DFT results

With DFT-r2SCAN, we obtain for SrAl2S4 (Cccm) a (∂E_g/∂T)_V at room temperature of -0.70 meV/K, a fixed-lattice el-ph contribution to ΔE_g(ZPR) of -210 meV and a constant-volume vibrational band-gap renormalisation at room temperature of -344 meV.
Calculations on PdGeS (Pca21) (at 600 K) with DFT-r2SCAN yield a cubic-to-harmonic force ratio in percent at classical thermal displacements of 21, a percent 4-phonon contribution to τ⁻¹ of heat-carrying phonons of 6 and a 100 × κ_C/(κ_P + κ_C) of 1.
Calculations on ScInSe3 (Cmc21) with r2SCAN with spin–orbit coupling (remark: The undoped crystal's own electrons and holes change the coefficient by 10 μV/K or more up to 10¹⁹ per cm³ at 900 K, and the second set's often at heavier doping and lower temperature too. Those values hang on the gap, and on giving electrons and holes the same relaxation time. r2SCAN usually makes a gap too narrow. HSE06 gives these bands a gap of 1.29 eV) yield an intrinsic Seebeck coefficient at 600 K with DOS scattering of 62 μV K⁻¹ and an intrinsic Seebeck coefficient at 900 K with DOS scattering of -70 μV K⁻¹.
With DFT-r2SCAN, we obtain for orthorhombic Ga5P3Te2S (#25) (remark: signs depend on the cell's orientation) a piezoelectric modulus d15 of 4.4 pC/N, a piezoelectric modulus d24 of 5.0 pC/N, a piezoelectric modulus d31 of 1.4 pC/N, a piezoelectric modulus d32 of -0.1 pC/N and a piezoelectric modulus d33 of 0.5 pC/N.
Calculations on monoclinic Th(SeO3)2 (#14) with DFT-r2SCAN yield a high-frequency dielectric constant of 3.61, an ionic dielectric constant of 7.40, a refractive index of 1.90, a birefringence Δn of 0.092, a normal-incidence reflectivity from ε_∞ of 0.096 and an α_el of 15.6 Å³ per formula unit.
With DFT-r2SCAN, we obtain for tetragonal Ca2ZnSi2O7 (#113) (remark: signs depend on the cell's orientation) a bare electronic contribution to r41 of 0.03 pm/V and a bare electronic contribution to r63 of 0.03 pm/V.
With DFT-r2SCAN, we obtain for hexagonal Al4SiC4 a thermal-expansion term (dE_g/dT)_TE at room temperature of 0.00 meV/K, a thermal-expansion term of the zero-point band-gap renormalisation of 1 meV and a ΔE_g(300 K) from thermal expansion (incl. zero-point) of 1 meV.
Calculations on orthorhombic CdGaON (#29) (calculated at 600 K) with DFT-r2SCAN yield a phononic part of the thermal conductivity for heat flow along the crystallographic a axis of 5.9 W/mK, a κ_L,b of 5.6 W/mK and a lattice part of the thermal conductivity along c of 7.4 W/mK.
Calculations on orthorhombic CoB (#62) with DFT-r2SCAN yield a temperature derivative of thermal pressure in the a direction at room temperature of 7.4 MPa/K, a thermal pressure coefficient along the b axis at room temperature of 5.8 MPa/K and a ∂P_c/∂T at constant strain at room temperature of 7.9 MPa/K.
With DFT-r2SCAN, we obtain for monoclinic Ga2TiO5 (#15) a specific heat at constant volume at 298 K of 0.556 kJ/(kg K).
With r2SCAN+U, we obtain for hexagonal MnInO3 (#185) a spontaneous electric polarisation (P_s) of 3.4 μC cm⁻² and a switching energy barrier ΔE (upper limit) of 7.1 meV atom⁻¹.
Calculations on Mn2Os(CN)6 (P-31m) with DFT-r2SCAN yield a maximum phonon frequency of 2152 cm-1, an arithmetic mean of the phonon frequencies of 555 cm-1, a Debye characteristic temperature from the first moment of the phonon spectrum of 1065 K, a largest phonon band gap of 1422 cm-1, an energy of zero-point lattice vibrations of 103.2 meV atom⁻¹ and a specific heat at constant volume at 298 K of 0.566 kJ/(kg K).